Task: estimate the PBEsol result for Ni2 Pt1 Ti1 (space group P4/mmm, tetragonal).
Answer: lowest zone-centre optic mode frequency (negative when imaginary) 148.8 cm-1

Q: What does HSE06 give for Hg1 Na2 S2 Sn1 Te2 (space group Fmm2, orthorhombic) (uniaxially strained by +1% along [001])?
A: The computed lowest direct band-gap energy E$_{dir}$ is 0.961 eV.

Q: What does HSE06+D3(BJ) give for W3ZrS7Te (space group P3m1) (+1.6% biaxial strain in the (0001) plane, other dimensions held)?
A: The average DOS within approximately ±0.4 eV of the Fermi level is 0.122 states/eV per atom.

Q: What does r2SCAN give for Cu2 Ru1 Ta1 (space group Pmmn, orthorhombic)?
A: The volumetric mass density is 12.45 g/cm³, the ⟨d$_{NN}$⟩ is 2.549 Å, the unit-cell edge length a is 4.411 Å, the b-axis lattice constant is 5.124 Å, the unit cell dimension c is 4.829 Å and the average distance from the Ru site to its 12 nearest neighbors is 2.688 Å.

Task: estimate the LDA result for Co1 Cu8 Pt4 Rh1 (space group P2/m, monoclinic).
Answer: average DOS within approximately ±0.4 eV of the Fermi level 0.639 states/eV per atom, spin polarization near the Fermi level -26.33 % and largest on-site spin moment 1.499 μ_B

Task: estimate the HSE06 result for Bi1 Cl6 Cs1 (space group R$\bar{3}$m, rhombohedral).
Answer: computed band gap 1.88 eV

Q: What does r2SCAN+D3(BJ) give for Mo1 Re1 S4 (space group P$\bar{3}$m1, trigonal) (under 0.5 GPa pressure)?
A: The average DOS within approximately ±0.4 eV of the Fermi level is 0.520 states/eV per atom.

Q: What does r2SCAN+rVV10 give for Ni1 O4 Sr3 (space group Pm$\bar{3}$m, cubic) (lattice fixed to that of Sr$_{3}$PbO$_{4}$)?
A: The total magnetic moment per atom is 0.25 Bohr magnetons per atom.

Q: What does r2SCAN give for Au2 Cs1 I4 Tl1 (space group I222, orthorhombic) (lattice fixed to that of RbTlAu$_{2}$I$_{4}$)?
A: The computed band gap is 2.76 eV.

Q: What does PBEsol give for Fe4 Mn1 Ti1 (space group F$\bar{4}$3m, cubic) (+2.25% [001]/[110] shear strain)?
A: The average DOS within approximately ±0.2 eV of the Fermi level is 0.852 states/eV per atom, the spin polarization near the Fermi level is 16.28 %, the largest on-site spin moment is 3.184 μ_B, the strain energy is 2.133 meV atom⁻¹ and the shearing stress (τ) is 2.522 GPa.

Q: What does DD-RSH-CAM give for Ba2 Bi1 Br1 (space group R$\bar{3}$m, rhombohedral) (lattice fixed to that of Ba$_{2}$BiI)?
A: The computed band gap is 1.76 eV.

Task: estimate the PET-OMat-S (machine-learned potential) result for Cu3SbSe4 (space group Pmm2).
Answer: energy relative to the ordered I$\bar{4}$2m structure 52.88 meV atom⁻¹

Task: estimate the r2SCAN+rVV10 result for germanium(II) sulfide (space group Amm2, orthorhombic) (lattice fixed to that of SnS).
Answer: ⟨d$_{NN}$⟩ 2.469 Å and mean first-shell distance ⟨R⟩ for the Ge site 2.521 Å

Q: What does PBEsol+DMFT give for N2 Ti1 V1 (space group R$\bar{3}$m, rhombohedral) (uniaxially strained by +2.4% along [11$\bar{2}$0])?
A: The maximum long-time d-shell magnetic moment in the paramagnetic phase is 0.878 μ_B, the largest equal-time local magnetic moment of any d shell is 1.975 μ_B and the quasiparticle mass enhancement 1/Z is 2.039.

Q: What does r2SCAN give for Ca2Pt2Li (space group Immm)?
A: The bulk modulus B is 70 GPa.

Q: What does rVV10 give for C6H2Br2N2O (space group P212121)?
A: The lowest zone-centre optic mode frequency (negative when imaginary) is 18.38 cm-1.

Q: What does r2SCAN+rVV10 give for a sheet of SnSeTe (+3% biaxial strain in its plane)?
A: The EA is 5.71 eV.

Task: estimate the PBEsol+SOC result for Rh2Ni7 (space group Fmmm).
Answer: total magnetic moment per atom 0.67 Bohr magnetons per atom

Q: What does r2SCAN+D3(BJ) give for Br2 Cl4 Hf3 (space group P3m1, trigonal) ((0001) plane strained biaxially by -0.75%)?
A: The computed lowest direct band-gap energy E$_{dir}$ is 1.674 eV.

Task: estimate the PET-MAD-S 1.6 (machine-learned potential) result for Fr1 K1 Na1 Sb1 (space group P$\bar{3}$m1, trigonal).
Answer: atomic volume 43.9 Å³/atom

Q: What does mBEEF give for Pt1 Ta1 (space group Pm$\bar{3}$m, cubic)?
A: The average DOS within approximately ±0.2 eV of the Fermi level is 1.271 states/eV per atom and the mean carrier speed at the Fermi energy is 4.833 10⁵ m/s.

Q: What does r2SCAN50 give for Cd2 Pb1 Se3 (space group C2/c, monoclinic)?
A: The computed lowest direct band-gap energy E$_{dir}$ is 3.590 eV.

Task: estimate the TM result for Nb10 Sn7 (space group P$\bar{3}$1m, trigonal).
Answer: atomic volume 19.3 Å³/atom

Task: estimate the PBEsol result for Cr1 Pt12 (space group Im$\bar{3}$, cubic) (remark: not the ground state).
Answer: average DOS within approximately ±0.4 eV of the Fermi level 1.334 states/eV per atom, spin polarization near the Fermi level 17.55 %, polycrystalline shear modulus in the Voigt-Reuss-Hill approximation 73.62 GPa, Young's modulus (Voigt–Reuss–Hill average) 202.1 GPa, second-order elastic constant C$_{11}$ 375.9 GPa and second-order elastic constant C$_{12}$ 207.4 GPa